Compound; Symmetry; System; Functional; Remark; ²⁹Si Fermi contact term [MHz]; Anisotropic part b of the silicon-29 hyperfine interaction (where A∥ = a + 2b) [MHz]
Si (elemental silicon); -; substitutional Pt atom, charge -1, spin 1/2, about C1 symmetry, nucleus: Si with 4 Si at 2.35 to 2.36 Å, 5.97 Å from the atom with the most spin, mean of 2 alike; DFT-HSE06; "not the lowest state that a search found; the ground state is unsure; the isotropic part lacks core polarization"; -31.1; -4.01
β-trisilicon tetranitride; P6_3/m; P–P defect pair (P(Si)–P(Si)), charge +1, spin 1/2, about C1 symmetry, nucleus: Si with 4 N at 1.72 to 1.75 Å, 5.99 Å from the atom with the most spin; PBEsol on HSE06 geometries; "this charge is never the stable one; the isotropic part lacks core polarization"; -30.2; -1.65
4H-SiC; P63mc; Mn on Si's site, 4H polytype, charge 0, spin 3/2, on the hexagonal site of Si, about C3v symmetry, nucleus: Si with 4 C at 1.85 to 1.89 Å, 3.09 Å from the atom with the most spin, mean of 3 alike; PBEsol on HSE06 geometries; "may be spin-contaminated; the isotropic part lacks core polarization"; -2.73; -0.53